| Compound | Space group | Case | Method | Result |
|---|---|---|---|---|
| CoScZrO$_{5}$ | P2$_{1}$/c, monoclinic | - | r2SCAN+U | mass per unit volume 5.36 g cm⁻³; energy relative to competing phases 43 meV per atom |
| ZnMnSe2 | Pmn21 | - | r2SCAN+rVV10 | volume 23.5 Å³ per atom |
| GeNb$_{2}$O$_{7}$ | C2, monoclinic | - | r2SCAN+rVV10 | volume 12.4 Å³ per atom |
| Nd$_{2}$Pd$_{3}$Sb$_{4}$ | Pnma, orthorhombic | - | r2SCAN+rVV10 | mass per unit volume 8.70 g cm⁻³; energy relative to competing phases 33 meV per atom |
| PdRu$_{2}$O$_{4}$ | Pm, monoclinic | - | r2SCAN | volume 11.2 Å³ per atom |
| Mn2B5 | C2/m | - | PBEsol | bulk modulus 295 GPa |
| SrMnGeO$_{5}$ | P6$_{3}$/mmc, hexagonal | - | r2SCAN+U | enthalpy of formation -2.21 eV atom⁻¹ |
| Ti2MoCr | R-3m | - | r2SCAN | maximum local moment m$_{max}$ 2.80 μB; saturation magnetisation μ_0M_s 0.00 T; absolute DOS spin polarization at E$_{F}$ 0.00 %; FM stabilisation energy against the most favourable competing order -441 meV per magnetic atom |
| vanadyl phosphate | C2/m, monoclinic | - | r2SCAN | magnetic moment per atom 0.00 μB per atom |
| Co$_{3}$ZrO$_{5}$ | Pc, monoclinic | - | r2SCAN+U | mass per unit volume 5.50 g cm⁻³; energy relative to competing phases 24 meV per atom |
| Ni$_{2}$ZnAs$_{2}$ | P3m1, trigonal | - | r2SCAN+rVV10 | magnetic moment per atom 0.00 μB per atom |
| VCo2Pt | I-4m2 | - | r2SCAN | magnetic moment per atom 0.54 μB per atom |
| Mg$_{5}$CoFe$_{12}$O$_{24}$ | Imm2, orthorhombic | - | r2SCAN+U | maximum local moment m$_{max}$ 4.03 μB; saturation magnetisation μ_0M_s 0.00 T; FM stabilisation energy against the most favourable competing order -23 meV per magnetic atom |
| Ta3Sb4 | C2/m | - | r2SCAN+rVV10 | mass per unit volume 11.32 g cm⁻³; energy relative to competing phases 95 meV per atom; crystal binding energy relative to isolated atoms 5.29 eV atom⁻¹; N(E$_{F}$) 0.28 per eV per atom |
| CuAlNF | I$\bar{4}$2d, tetragonal | - | r2SCAN | magnetic moment per atom 0.00 μB per atom |
| Sr$_{4}$PbO$_{6}$ | R$\bar{3}$c, rhombohedral | - | HSE06 | enthalpy of formation -2.27 eV atom⁻¹ |
| SrInN | Cmcm, orthorhombic | - | PET-MAD, harmonic, on a structure that the potential relaxed and DFT didn't | minimum optical mode frequency at Γ from a machine-learning force field (MLFF, imaginary modes negative) 95 cm^-1; maximum phonon frequency at Γ from a machine-learned interatomic potential (no NAC) 460 cm^-1; minimum phonon frequency over cell-doubling q-points with a machine-learned interatomic potential (negative values denote imaginary frequencies) 60 cm^-1; largest imaginary phonon frequency from a machine-learning potential (given as negative, 0 if none) 0 cm^-1; maximum phonon frequency (machine-learning potential) 491 cm^-1; first moment of the normalised phonon DOS from a machine-learned potential 214 cm^-1 |
| Ag$_{2}$Ta$_{2}$Se$_{5}$ | P2$_{1}$/m, monoclinic | - | r2SCAN+rVV10 | mass per unit volume 8.11 g cm⁻³; energy relative to competing phases 91 meV per atom; crystal binding energy relative to isolated atoms 4.63 eV atom⁻¹; N(E$_{F}$) 0.32 per eV per atom |
| Ti$_{5}$BAs$_{3}$ | P6$_{3}$/mcm, hexagonal | - | revTPSS | volume 14.0 Å³ per atom |
| Ba$_{2}$Ag$_{4}$O$_{3}$ | Cmcm, orthorhombic | - | r2SCAN | enthalpy of formation -1.19 eV atom⁻¹ |
| V$_{3}$Re$_{4}$Mn | Im$\bar{3}$m, cubic | - | r2SCAN | enthalpy of formation -0.30 eV atom⁻¹ |
| Sr$_{2}$CoTeSe$_{5}$ | P2$_{1}$, monoclinic | - | r2SCAN | volume 28.2 Å³ per atom |
| Fe$_{3}$GaO$_{6}$ | Pna2$_{1}$, orthorhombic | - | r2SCAN+U | stabilisation energy of non-collinear magnetic order with respect to the lowest-energy collinear order 5.8 meV per magnetic atom; stabilisation energy of non-collinear magnetic order at fixed crystal structure 6.9 meV per magnetic atom; noncoplanar stabilization energy relative to the most stable coplanar or collinear spin configuration 0.0 meV per magnetic atom; energy lowering from the trial's own spin structure to the most stable one found, whether collinear or non-collinear 13.0 meV per magnetic atom; spin-spin angle θ$_{ij}$ of the nearest noncollinear pair 142 °; net magnetization per magnetic atom after relaxation of the spin directions 0.50 μB |
| LiHgO | I4/mmm, tetragonal | - | HSE06 | calculated E$_{g}$ 1.91 eV |
| Re$_{9}$Os$_{9}$B$_{2}$ | P$\bar{6}$m2, hexagonal | - | r2SCAN | volume 13.5 Å³ per atom |
| MnGeBO5 | Pnnm | - | r2SCAN+U | mass per unit volume 4.39 g cm⁻³; energy relative to competing phases 102 meV per atom |
| V$_{2}$Cr$_{4}$Ga$_{3}$N$_{3}$ | I4mm, tetragonal | - | r2SCAN | enthalpy of formation -0.54 eV atom⁻¹ |
| NaMg$_{2}$AlS$_{4}$ | I$\bar{4}$, tetragonal | - | AFQMC on cohesion (against r2SCAN+rVV10) | AFQMC correction to E$_{coh}$ -0.06 eV atom⁻¹ |
| Ba3V4Ag3 | P21/m | - | r2SCAN | mass per unit volume 5.62 g cm⁻³; energy relative to competing phases 233 meV per atom; crystal binding energy relative to isolated atoms 3.27 eV atom⁻¹; N(E$_{F}$) 0.78 per eV per atom |
| NiGe3 | P-3m1 | - | r2SCAN | volume 18.2 Å³ per atom |
| LuNi$_{4}$Sn$_{2}$ | I4/mcm, tetragonal | (110) slab, no spin | r2SCAN | specific surface energy 1.57 J/m2 |
| AlBSF4 | Fmmm | - | r2SCAN+rVV10 | mass per unit volume 3.04 g cm⁻³; energy relative to competing phases 146 meV per atom; crystal binding energy relative to isolated atoms 5.16 eV atom⁻¹ |